DFT results

| Crystal | Symmetry | Case | Theory | Remark | Result |
|---|---|---|---|---|---|
| Pb8Te | - | (001) surface slab, with a thickness of about 10 Å | SG4 | - | density of states within about 0.2 eV of the Fermi level 0.513 states/eV per atom |
| Ni4Mg2C(0 0 1) surface | I41/amd | d_slab = 5.6 Å | PBEsol | - | density of states within about 0.2 eV of the Fermi level 0.811 states/eV per atom |
| SrPt2CuGa | I-4m2 | (100) surface, 4.2 Å film | r2SCAN+SOC | - | density of states within about 0.2 eV of the Fermi level 0.409 states/eV per atom |
| rock-salt gallium monophosphide(0 0 1) surface | Fm-3m | d_slab = 5.1 Å | rSCAN | - | density of states within about 0.2 eV of the Fermi level 0.557 states/eV per atom |
| AuNi | - | (001) surface slab, thickness ≈ 14 Å, Cu substituted for the outermost Au | MS0 | - | density of states within about 0.2 eV of the Fermi level 0.575 states/eV per atom; spin polarisation near the Fermi level -43.82 %; largest spin moment on one atom 0.801 μB |
| Bi2AuCa(1 0 0) surface | P4/nmm | d_slab = 11.7 Å | r2SCAN | - | density of states within about 0.2 eV of the Fermi level 0.440 states/eV per atom |
| Cu2AgNi | R3m | - | LDA | - | density of states within about 0.2 eV of the Fermi level 0.559 states/eV per atom; mean Fermi velocity 5.213 10⁵ m/s |
| AgNiCaGe(1 0 0) surface | P4/nmm | d_slab = 5.9 Å | HSE06 | doubtful | density of states within about 0.2 eV of the Fermi level 0.198 states/eV per atom |
| Ta3Nb2Au | P4/mmm | (110) surface, 9.4 Å film | HSE06 | - | density of states within about 0.2 eV of the Fermi level 0.886 states/eV per atom |
| CrMo(1 1 0) surface | Pm-3m | d_slab = 10.5 Å | MS-PBEl | - | density of states within about 0.2 eV of the Fermi level 0.822 states/eV per atom |
| Ag2LaSrGe2(11-20) surface | P-3m1 | d_slab = 9.1 Å | HSE06 | - | density of states within about 0.2 eV of the Fermi level 0.498 states/eV per atom |
| Pd3Eu | - | (111) surface slab, thickness ≈ 7 Å, Sc substituted for the outermost Eu | HSE03 | - | density of states within about 0.2 eV of the Fermi level 0.303 states/eV per atom; spin polarisation near the Fermi level 14.81 %; largest spin moment on one atom 6.107 μB |